DFT results

We ran HSE on interstitial H near the SiO2/Si0.5Ge0.5(001) interface, with Si0.5Ge0.5 strained to match Si (8.6 Å inside Si0.5Ge0.5 from interface 1, neighbours 1 Ge + 1 Si (charge +1) and 1 Si (charge -1)) (remark: one site in one model; a metastable level; includes a wider rearrangement of the stack; this method missed its lab check) and found that its vertical level above valence band of Si0.5Ge0.5 (charge +1 to 0) is 0.66 eV, its relaxation energy after the vertical transition (charge +1 to 0) is 0.10 eV, its vertical level above valence band of Si0.5Ge0.5 (charge 0 to +1) is 0.47 eV, its relaxation energy after the vertical transition (charge 0 to +1) is 0.09 eV and its mass-weighted displacement ΔQ between the charge states (+1/0) is 1.8 amu^½ Å.